Calculated properties

1. O dangling bond (backed by two Hf) near the interface of amorphous HfO2 on monolayer MoS2, 1.4 Å into the amorphous HfO2 from interface 2, total charge +1, reaction: O-H + H on an anion → bare O + H2: r2SCAN+rVV10 (remark: one path at one site in one model; only H's modes are counted; not checked against measurements) zero-point energy contribution to the forward reaction barrier for hydrogen (¹H) -0.236 eV, ZPE correction to the forward barrier (D) -0.167 eV, ZPE correction to the reverse activation energy (H) -0.050 eV, ZPVE correction to the reverse reaction barrier with D -0.035 eV, zero-point energy correction to the reaction energy, with hydrogen -0.186 eV, reaction ZPE change, products minus reactants, with D -0.132 eV
2. alpha-quartz O2Si, defect pair of Hf incorporated on the Si sublattice and a Na interstitial defect, charge 0, spin 1/2, about C1 symmetry, nucleus: Si with 4 O at 1.58 to 1.64 Å, 3.52 Å from the atom with the most spin: DD-PBE0 on HSE06 geometries (remark: this charge is never the stable one) integrated spin magnetization in the atom's Voronoi volume 0.004 electrons
3. single interstitial W atom in a-Si3N4, charge +2, mean over cells' lowest sites: r²SCAN (remark: a learned potential made the glass; the guest binds to a flaw of the glass in some cells) atoms-in-molecules (AIM) charge on W 1.64 e, N↑ − N↓ 0.5 Bohr magnetons
4. thermal ALD Cu on Cu(111), pulse sequence [CuCl]3 → O2 → H2, doses: 10 Pa for 2 s then 100 Pa for 10 s then 100 Pa for 10 s, with 5 s purges: a mean-field microkinetic model on RPBE//rev-vdW-DF2 (worse than guessing on published processes) (remark: this model missed its lab check; growth may be false or begin too cold, as the functionals may put it too far downhill; saturation is unsure, as dense layers rebuild the surface; no growth of Cu, with solid Cu2O favoured) net growth per cycle of copper at a deposition temperature of 100 °C 0.00 atoms/nm², net growth per cycle of copper at a deposition temperature of 200 °C 0.00 atoms/nm²
5. cubic intermetallic AuAl2 (#225), freestanding 0.8 nm (100) film, 5 atomic layers, both faces Al-terminated: PBEsol on rescaled r2SCAN geometries Fermi-level DOS per atom 0.650 states/(eV atom)
6. La,Mo-codoped polar orthorhombic ZrO2 (Pca2₁) with 6.25% La and 3.12% Mo on the cation sites, stress-free, one quasi-random Zr29La2MoO64 cell, uniform polarization reversal with oxygen crossing the cation planes, through Pbcm: PBEsol (remark: not checked against measurements) polarization switching barrier 123.6 meV per formula unit, energy of the polarization-reversed state with respect to the starting state, for a fixed dopant arrangement 3.9 meV per formula unit, P_s along c (ΔP/2) 67.4 μC/cm2
7. one Ir atom on free-standing monolayer 1T-TiS2 with one S vacancy in the upper face: r2SCAN+rVV10 (remark: not checked against measurements) through-sheet diffusion barrier from above, starting at the landing site 0.99 eV
8. the aqueous conversion of [Cd(C3H3O4)(H2O)5]⁺ (octahedral, singlet, ligand bound by 1 carboxyl O, protonated at carboxyl O) to [Cd(C3H3O4)(H2O)4]⁺ (octahedral, singlet, ligand bound by 2 carboxyl O, protonated at carboxyl O), balanced by liquid water; ligand, in any protonation state: malonate: LC-ωPBE-D3(BJ)/SMD//B3LYP-D4 with no outer waters (remark: not checked against measurements) ΔG⦵ at 25 °C 9.4 kJ mol⁻¹
9. reaction Ru(PhEt)(chd)* → Ru(cyclo[C(CH2CH2)CHCHCHCHCH])(chd)* + H* on Ru(10-15) precovered with 11.8 H per nm², 1.69 nm² cell, PhEt: ethylbenzene, chd: 1,3-cyclohexadiene: RPBE//rev-vdW-DF2 (remark: any barrier to entering the layer is left out) apparent activation barrier, referenced to the gas-phase reactant 0.76 eV
10. ferroelectric orthorhombic HfO2, defect pair of Ti incorporated on the Hf sublattice and Zr incorporated on the Hf sublattice, charge +1, spin 1/2, about C1 symmetry, nucleus: O with 1 Ti at 1.88 Å, 1 Hf at 2.22 Å and 1 Zr at 2.51 Å, 2.3 Å from the atom with the most spin: HSE06 (remark: a lower, rearranged state exists; the electron may be partly the host's own) principal component of A(¹⁷O) with the smallest absolute value 10.8 MHz, ¹⁷O principal hyperfine coupling constant (middle by magnitude) 12.0 MHz, ¹⁷O A-tensor eigenvalue of largest magnitude -150 MHz, core correction A_1c to the ¹⁷O Fermi-contact hyperfine coupling 47.4 MHz
11. tetragonal intermetallic CaCu9Cd2 (#127), r2SCAN structure: PBEsol + Boltzmann transport with a constant mean free path (remark: the same calculation in r2SCAN missed its lab check) effective carrier density derived from the magnitude of the averaged Hall coefficient at 295 K 6.08 ×10²² cm⁻³, carrier Hall mobility normalised to a mean free path of 1 nm at 295 K 0.930 cm² V⁻¹ s⁻¹
12. a single Al adatom on Al(111) with W in a quarter of its top layer: PBEsol (remark: not checked against measurements; the added element's arrangement is assumed) ΔE_hop, easy direction 0.669 eV, E_a (exchange mechanism, adatom with surface atom) 0.043 eV
13. orthorhombic Hf0.5Zr0.5O2 thin film between (111)-oriented TiN electrodes, with 5.6 additional oxygen atoms per square nanometer, Ti atom (bonded to 4 N at 2.05 to 2.13 Å and 2 O at 2.14 to 2.21 Å; bonded to the added N; in the electrode's outer plane that the polarization points towards) at interstitial N (1.5 Å outside the electrode's outer plane that the polarization points towards) in a stack: r2SCAN ΔSCF (remark: atoms' shifts narrowly missed their lab check; one small model of the interface; the oxide has a head-to-head domain wall; includes a wider rearrangement of the stack) Ti 2p chemical shift relative to the same atom in the absence of the defect 0.00 eV
14. single F atom inserted into amorphous Hf41Si11N48, in one cell, at the most stable site, with nearby atoms Hf 2.07, Hf 2.18, N 2.77 Å away: r²SCAN (remark: a most stable site has a host atom moved to another place, and a lower one may have been missed; a learned potential made the glass) AIM charge of F -0.82 e, est. partial vol. of F 5.2 Å³, max. host atom displacement (N moves most) 2.49 Å
15. gas-phase reaction e + InCl2(NiPr2) → NiPr2⁺ + InCl2⁻ + e (ion-pair formation, rearranged cation): B2GP-PLYP-D3(BJ)//ωB97X-D3(BJ) (remark: not checked against measurements) minimum energy thermochemically required for the reaction at 0 K 3.75 eV
16. initially bare NbN(100), after replacing 10.3 N per nm² by 3 F each, reaction N(surface) + 3 HF(g) → 3 F(surface) + NH3(g), 0.78 nm² cell: RPBE//r2SCAN+rVV10 (remark: not checked against measurements; a rebuilt layer, which a real surface needn't reach; the slab may be too thin) ΔE_r averaged over coverage from 0 to this value -1.82 eV, mean ΔE_rxn from 7.7 nm⁻² up to this coverage 0.34 eV
17. protolysis SiF2(CH3)(N(CH3)2) + HF → SiF3N(CH3)2 + CH4 (gas phase): ωB97X-D3(BJ) length of the newly formed Si–F bond in the first product 1.58 Å, Mayer bond order of the first product's new silicon–fluorine bond 1.15, net atomic charge of Si in the first product by Hirshfeld partitioning 0.60 e, H-C bond length in the second product (bond formed by the reaction) 1.10 Å, Mayer bond order (MBO) of the newly formed H–C bond in the second product 1.00
18. interstitial C near the nitrided SiO2/4H-SiC(11-20) interface, 2.3 Å into the 4H-SiC from interface 2, bonded to 1 C + 1 N + 1 Si at charge +2, bonded to 4 Si at charge -1: HSE06 (remark: one site in one model; the defect moves or rebonds away from this site) total spin moment in charge state 0 0.00 Bohr magnetons, shortest bond length of the C atom, to Si, charge state 0 1.856 Å, IAO partial charge on C (charge state 0) -1.10 e
19. rutile O2Sn, defect pair of Ga incorporated on the Sn sublattice and N incorporated on the O sublattice, charge +4, C1 symmetry: HSE06 at r2SCAN's lattice ⟨d(N–O)⟩ over 2 O neighbors of the defect N 1.250 Å
20. N_Si–H complex near the Si(001)/Si3N4 interface, 2.1 Å into the Si from interface 1: r²SCAN (remark: one site in one model; includes a wider rearrangement of the stack; not checked against measurements) energy released on binding a free H atom, with the defect in charge state +1 both before and after 2.25 eV, energy released on binding a free H atom, with the defect in charge state 0 both before and after 3.49 eV, energy released on binding a free H atom, with the defect in charge state -2 both before and after 2.22 eV, BE relative to gas-phase atomic H (E_F − E_V = 0 in Si, positive = favorable binding) 3.20 eV, energy gained on binding a free hydrogen atom when the Fermi level lies at silicon mid-gap 3.49 eV, binding energy relative to an isolated H atom with the Fermi level at the Si conduction band minimum (positive = bound) 3.42 eV
21. tetragonal zinc tin oxide (Zn2SnO4) (#91), Si interstitial defect, with the pure elements as reservoirs: rev-vdW-DF2 with HSE06 band edges (remark: a lower state may be missing; the guest may have taken a host atom's site; an unsure finite-size correction; not checked against measurements) formation energy with the Fermi level at midgap -3.68 eV, thermodynamically stable charge state at E_F = E_VBM + E_g/2 4 e
22. GaN (P63mc), Mn on Ga's site at the threading edge (a-type) dislocation, Burgers vector 1/3⟨11-20⟩, line along [0001], glide plane (1-100), core structure: 8 ring, one defect per 10.4 Å of line: HSE06 on r2SCAN geometries (remark: the same calculation in r2SCAN missed its lab check in Si; the clean core has a lower form, which was corrected for) defect–dislocation binding energy at E_F = E_V + 0.65 eV, positive for attraction 1.85 eV, defect–dislocation binding energy at E_F = E_V + 2.84 eV, positive for attraction 1.38 eV
23. sphalerite-structure ZnS:Cd (16.7 at.% of cations), stress-free, one quasi-random Zn40Cd8S48 cell: LDA (remark: not checked against measurements) ΔE vs. wurtzite (B4) -5.8 meV per formula unit
24. tetragonal tantalum nitride (Ta4N3) (#139), one F atom captured by the N monovacancy, the lowest of the inequivalent N sites, F next to 5 Ta and 4 N: r2SCAN+rVV10 on rescaled r2SCAN geometries (remark: not checked against measurements; includes the vacancy's move to another kind of site) interstitial F–vacancy binding energy without zero-point correction (positive = attractive) 1.10 eV, vacancy trap binding energy for the fluorine interstitial (attraction positive, r2SCAN ZPVE included) 1.10 eV
25. (110) MgF2, ligand transfer F* + SiCl3(CH3) → Cl* + SiFCl2(CH3), which hands Cl to a top Mg atom (originally bonded to 5 F), 1.58 nm² cell: r2SCAN+rVV10 (remark: not checked against measurements) adsorption energy of the reactant in the initial state, negative when bound -0.94 eV, energy of the adsorbed product state with respect to the separated reactants -0.69 eV
26. the gas-phase dissociative ionization e⁻ + CoCl2(thf) → CoCl(thf)⁺ + Cl + 2 e⁻, thf: tetrahydrofuran: ωB97M-V//ωB97X-D3(BJ) (remark: not checked against measurements) minimum energy thermochemically required for the reaction at 0 K 10.78 eV
27. cubic calcium oxide (CaO) (#225), in tension along [111], other stresses relaxed: r²SCAN (remark: on a k-mesh that may miss the band edges; past the first instability in r2SCAN) calculated E_gap (tensile strain = 20%) 3.14 eV, calculated E_gap (tensile strain = 22.5%) 2.81 eV, calculated E_gap (tensile strain = 25%) 2.48 eV, calculated E_gap (tensile strain = 27.5%) 2.18 eV, calculated E_gap (tensile strain = 30%) 1.88 eV, calculated E_gap (tensile strain = 32.5%) 1.59 eV
28. Cl/Si(100)-(2×1) (1 ML, one Cl per dimer atom), surface Si atom (bonded to Cl and 2 Si, and to O of the adsorbate; 1.9 Å below the adsorbate-free surface's top heavy atom) beside reacted HCHO (inserted into a surface Si-Si bond), coverage 0.85 per nm²: PBEsol ΔSCF on r2SCAN+rVV10 geometries (remark: other products may be lower) Si 2p3/2 BE (vs. E_vac of the adsorbate-free surface, one-point calibration to experiment) 106.35 eV, silicon 2p3/2 core-electron binding energy shift (ΔCEBE) from the same level in the substrate 1.35 eV
29. ordered Hf0.5Zr0.5O2 (#7), defect pair of Sc incorporated on the Hf sublattice and an O-site vacancy, polar orthorhombic phase, Hf and Zr in alternate (001) planes, charge +2, spin 1/2, on the O site with 2 Hf and 1 Zr at a mean 2.11 Å, about C1 symmetry, nucleus: Sc with 6 O at 2.05 to 2.24 Å, part of the defect, 2.24 Å from the atom with the most spin: r2SCAN on HSE06 geometries integrated spin magnetization in the atom's Voronoi volume -0.009 electrons
30. rutile O2Ti, defect pair of Mg incorporated on the Ti sublattice and a H interstitial defect, charge 0, spin 1/2, about C1 symmetry, nucleus: Mg with 6 O at 2.02 to 2.09 Å, part of the defect, 2.09 Å from the atom with the most spin: r2SCAN on HSE06 geometries (remark: this charge is never the stable one) ²⁵Mg NQCC 2.47 MHz, integrated spin magnetization in the atom's Voronoi volume -0.004 electrons
31. F/NH-terminated β-Si3N4(0001) (6.0 F/nm², 6.0 NH/nm²), etch step (*N)2(*NH)SiF + H2O(g) → (*N)(*NH)SiF(OH) + *NH (H2O breaking the Si-N back bond (to *N)), 1.50 nm² cell: r2SCAN+rVV10 (remark: this method missed its lab check on barriers) intrinsic activation barrier (referenced to the adsorbed reactants) 1.74 eV, transition-state energy relative to the separated reactants 1.29 eV, reverse barrier height 0.63 eV
32. R3m-phase InGaZnO4 doped on the Zn site at Pb/(Pb + Zn) = 11.1 at.% (1.4×10²¹ Pb atoms/cm³), crystal with Ga and Zn in separate layers, periodic array of neutral dopants, at the undoped r2SCAN lattice, no spin-orbit coupling: TASK on r2SCAN geometries (remark: not checked against measurements; one dopant per cell can't show mixed charge states) number of mobile carriers per dopant in the bands of the host 0.00